First-principles data

| Crystal | Space group | Case | Theory | Remark | Average nearest-neighbor distance [angstrom] | Film thickness measured between the outermost atomic centers [angstrom] | Minimum nearest-neighbour distance [angstrom] |
|---|---|---|---|---|---|---|---|
| Hf$_{2}$CoNi$_{3}$Si$_{4}$ (hafnium cobalt nickel silicide) | Cm, monoclinic | (0 1 0) surface, 7.4 Å thick film | PBEsol | doubtful: the cells may differ in a second way, such as a distortion that only some of them made, so their differences needn't come from the stated change | 2.305 | 6.056 | 2.176 |
| Ti2SnN3Br | P4/mmm | (110) surface, 4.3 Å film | PBEsol | - | 2.093 | 4.801 | 1.826 |
| MnCoSi (manganese cobalt silicide) | Pnma, orthorhombic | (1 0 0) surface, 8.4 Å thick film | PBEsol | - | 2.283 | 7.737 | 2.167 |
| baddeleyite-type TiO2 | P21/c | (001) surface, 7.5 Å film | PBE | - | 1.838 | 6.877 | 1.788 |